Calculated properties

NiPtO₄ in I4₁md by r2SCAN+U -> site moments (Ni) 1.33 μB, site moments (Pt) 0.30 μB
Tl₄Bi₃MnS₈ in R3̄m by r2SCAN+rVV10 -> site moments (Mn) 4.27 μB
Sc₆CoAs₂ in P6̄2m by r²SCAN -> site moments (Co) 0.93 μB
Ti2Fe3Ge in R-3m by r²SCAN -> site moments (Ti) -0.94 μB, site moments (Fe) 2.29 μB
BaAgAmS₃ in C2/m by r2SCAN+rVV10 -> site moments (Am) 5.89 μB
La₃ScZn₄ in P4/mmm by r²SCAN -> site moments (Sc) 0.07 μB
ScZrCoCu in F-43m by r²SCAN -> site moments (Sc) -0.22 μB, site moments (Zr) -0.24 μB, site moments (Co) 1.42 μB, site moments (Cu) -0.06 μB
MnGaTeO₆ in C2/c by r2SCAN+U -> site moments (Mn) 3.47 μB
KPuSn₂F₈ in P1̄ by r²SCAN -> site moments (Pu) 4.32 μB
Ta₂Ni₃Ga in P6₃/mmc by r²SCAN -> site moments (Ta) 0.46 μB, site moments (Ni) 0.44 μB
CrTi₂S₆ in C2/m by r2SCAN+rVV10 -> site moments (Cr) 2.45 μB, site moments (Ti) 0.06 μB
Ti₂Cu₂Al in P4₂/mnm by r²SCAN -> site moments (Cu) 0.05 μB
Fe₂RhPt₃ in Cmmm by r²SCAN -> site moments (Fe) 3.41 μB, site moments (Rh) 0.78 μB
Na₂LiCeI₆ in R3 by r2SCAN+U -> site moments (Ce) 1.03 μB
Na₂LiNpBr₆ in R3 by r2SCAN+U -> site moments (Np) 3.77 μB
Sr₃Ni₄Ge₄ in I4̄3m by r²SCAN -> site moments (Ni) 0.35 μB, site moments (Ge) 0.04 μB
Ti₆WCo₅ in Cmmm by r²SCAN -> site moments (W) 0.05 μB
Ce₇Rh₃ in P6₃mc by r²SCAN -> site moments (Rh) -0.07 μB
Ba₂NpRuO₆ in Fm3̄m by r²SCAN -> site moments (Np) 1.37 μB, site moments (Ru) -0.31 μB, site moments (O) -0.05 μB
CuAmBr₆ in C2/m by r2SCAN+U+rVV10 -> site moments (Cu) -0.48 μB, site moments (Am) 5.45 μB
Rb2IrBr2F4 in I4/mmm by r²SCAN -> site moments (Ir) 0.53 μB, site moments (F) 0.06 μB
Na₃Ca₂PdO₆ in C2/m by r²SCAN -> site moments (Pd) 0.30 μB
CoMnSeO₆ in C2/c by r2SCAN+U -> site moments (Co) 0.03 μB, site moments (Mn) 3.49 μB
Ag6IrF12 in R-3 by r²SCAN -> site moments (Ag) 0.22 μB, site moments (Ir) 0.50 μB